DFT results

| compound | space group | case | theory | calculated energy of the lowest unoccupied state relative to the highest occupied state [eV] |
|---|---|---|---|---|
| Hg4 S1 Te3 | R3m | indium substituting for mercury (In_Hg) (site 4 of 4), sublattice concentration 1/16 | HSE06 hybrid DFT | 0.000 |